{"formula": "SnZr3Si4S2O14", "sg": "#6", "xc": "PW91", "remark": "doubtful: it includes the strain energy of another functional's geometry", "heat of formation [eV atom⁻¹]": -2.51}
{"formula": "rock-salt CeTe", "xc": "DFT-HSE06", "net magnetic moment μ [μB per atom]": 0.54}